Task: estimate the HSEsol result for Zr2C (P-3m1).
Answer: theoretical bandgap 0.0 eV

Q: What does DFT (r2SCAN) give for TaVSi4 (P4/nmm, No. 129) (periodic 2/2 multilayer)?
A: The cell volume per atom is 14 A^3/atom.

Task: estimate the PBEsol+SOC result for Ti2AgAu (Pmm2) (3 + 3 superlattice) (remark: doubtful: the result may owe much to the strain of another method's geometry).
Answer: maximum site-projected spin moment 0.771 μB

Q: What does PBEsol+DMFT give for Co2HfSiGe (P4/mmm, No. 123) (periodic 2/2 multilayer)?
A: The largest lasting magnetic moment of any d shell in the paramagnetic regime is 0.125 μB, the largest equal-time local magnetic moment of any d shell is 1.364 μB and the quasiparticle mass enhancement is 1.263.

Task: estimate the HISS result for WFePt2 (P4/mmm, No. 123).
Answer: electronic DOS in a window of about ±0.4 eV centered on the Fermi energy 0.289 states/eV per atom, electron spin polarization in an energy window around E_F -7.90 % and maximum site-projected spin moment 3.420 μB

Q: What does DFT-PBEsol give for Ti2TaMoGeSi (Pm, No. 6) (periodic 2/2 multilayer)?
A: The cell volume per atom is 15 A^3/atom.

Experimentally, HfN (Fm-3m) has a band gap of 0 eV (a metal, no gap).
Task: estimate the TASK result for B1 hafnium(III) nitride.
Answer: theoretical bandgap 0.0 eV

Task: estimate the DFT-PBEsol result for CsKBa2Sb2 (P-6m2, No. 187) (periodic 2/2 multilayer).
Answer: bulk modulus B 24 GPa